Computed values

SbEt3 adsorbed on α-cristobalite SiO2(101) with 4.9 single silanols per nm², coverage 0.61 per nm², intact by r²SCAN+rVV10 -> surface deformation energy 0.12 eV, deformation energy of the adsorbate 0.07 eV, adsorbate-surface interaction energy relative to the deformed fragments -0.86 eV, nonlocal dispersion contribution to the adsorption energy -0.39 eV
CH2F2 on the 0.25 ML hcp-O (2×2) precovered Ru(0001) surface, molecular adsorption, coverage 0.99 nm⁻² by r²SCAN+rVV10 -> surface deformation energy 0.01 eV, deformation energy of the adsorbate 0.04 eV, adsorbate-surface interaction energy relative to the deformed fragments -0.57 eV, nonlocal dispersion contribution to the adsorption energy -0.22 eV, ΔZPE_ads 0.02 eV, highest harmonic vibrational frequency of the adsorbate 3139 cm⁻¹